{"compound": "Al4SiC4", "space_group": "P63mc", "method": "r²SCAN + spin-orbit coupling", "Seebeck coefficient S of the undoped material at 900 K [uV/K]": -622}
{"compound": "Sc3InS6", "space_group": "R3", "method": "DFT-r2SCAN", "F_vib(50 K) [meV/atom]": 39, "F_vib(100 K) [meV/atom]": 36, "F_vib(200 K) [meV/atom]": 22, "F_vib(298 K) [meV/atom]": -3, "F_vib(600 K) [meV/atom]": -120, "F_vib(1000 K) [meV/atom]": -335}
{"compound": "SnHPO3", "space_group": "Cc", "system": "conduction electrons", "method": "HSE06 + spin-orbit coupling", "max. power factor/τ (T = 300 K) [×10¹⁰ W/(m K² s)]": 17, "max. power factor/τ (T = 600 K) [×10¹⁰ W/(m K² s)]": 38, "max. power factor/τ (T = 900 K) [×10¹⁰ W/(m K² s)]": 54}
{"compound": "HfZr5", "space_group": "P6/mmm", "method": "DFT-r2SCAN", "root-mean-square Fermi velocity [×10⁶ m/s]": 0.42, "logarithmic average phonon frequency ω_log [meV]": 15, "λ-weighted rms phonon frequency √⟨ω²⟩ [meV]": 16, "λ⟨(ħω)²⟩ [meV²]": 120, "phonon energy at which the cumulative electron-phonon coupling λ(ω) reaches half its total [meV]": 14, "maximum phonon energy [meV]": 27}